Computed values

| formula | space group | system | method | remark | result |
|---|---|---|---|---|---|
| orthorhombic Sc2Te4Zr | Cmmm | - | r²SCAN | - | lowest ω_opt(Γ) (< 0 if imaginary) 47.87 cm^-1 |
| tetragonal ordered TiAgCuIn0.5Al0.5 | P-4m2 | - | r²SCAN | - | volume per atom 15.7 A^3/atom |
| trigonal MoN2Ta | P321 | - | PET-OMAD-S (machine-learned potential) | - | volume per atom 10.9 A^3/atom |
| tetragonal Cl2Xe | I4/mmm | - | r2SCAN+D3(BJ) | without LO-TO splitting | maximum zone-center phonon frequency (no LO-TO splitting) 507 cm^-1 |
| rhombohedral AlNaS2 | R-3m | - | mBEEF | - | electron effective mass m* 0.43 m_0 |
| monoclinic GaS4Zr2 | P2/m | - | GGA-PBEsol | - | ⟨dNN⟩ (Ga site, 10-fold coordination) 3.194 Å |
| ScO2 | C2/m | +3% uniaxial strain along [100], other dimensions held | MGGAC | - | calculated band-gap energy 4.13 eV |
| trigonal GeHInSr | P3m1 | - | DFT-LDA | - | volume per atom 20.6 A^3/atom |